DFT results

crystal, method, remark, result
LaScO3/KNb0.5Sb0.5O3 on KTaO3(001), a dielectric-dependent hybrid with spin–orbit coupling, -, hole barrier from the first layer into the second 0.313 eV; calculated first layer's gap 6.200 eV; calculated second layer's gap 4.470 eV
"BaSnO3/SrHfO3 interface, coherently strained to (001)-oriented BaSnO3", a dielectric-dependent hybrid with spin–orbit coupling, -, hole barrier from the first layer into the second -0.031 eV; calculated first layer's gap 3.031 eV; calculated second layer's gap 6.383 eV
"β-Al1.25Ga0.75O3/β-Al0.5In0.25Ga1.25O3 interface, coherently strained to (010)-oriented β-Ga2O3", a dielectric-dependent hybrid with spin–orbit coupling, this method failed a lab check: barrier for holes, hole barrier from the first layer into the second -0.152 eV
"K0.5Ag0.5NbO3/Sr0.5Pb0.5Ti0.25Ge0.75O3 interface, coherently strained to (001)-oriented SrTiO3", a dielectric-dependent hybrid with spin–orbit coupling, -, hole barrier from the first layer into the second -0.358 eV; calculated first layer's gap 2.588 eV; calculated second layer's gap 3.180 eV
LaInO3/Ba0.5Sr0.5ZrO3 on LaInO3(001), a dielectric-dependent hybrid with spin–orbit coupling, -, hole barrier from the first layer into the second 0.507 eV; calculated first layer's gap 4.780 eV; calculated second layer's gap 5.492 eV
β-Al1.25In0.25Ga0.5O3/β-Ga2O3 on β-Al1.25In0.25Ga0.5O3(−201), a dielectric-dependent hybrid with spin–orbit coupling, this method failed a lab check: barrier for holes, hole barrier from the first layer into the second -0.095 eV
"LaYO3/Ba0.5Pb0.5ZrO3 interface, coherently strained to (001)-oriented LaYO3", a dielectric-dependent hybrid with spin–orbit coupling, -, hole barrier from the first layer into the second -0.405 eV; calculated first layer's gap 6.857 eV; calculated second layer's gap 4.571 eV
"β-In0.25Ga1.75O3/β-Al0.75Ga1.25O3 interface, coherently strained to (010)-oriented β-Ga2O3", a dielectric-dependent hybrid with spin–orbit coupling, this method failed a lab check: barrier for holes, hole barrier from the first layer into the second -0.074 eV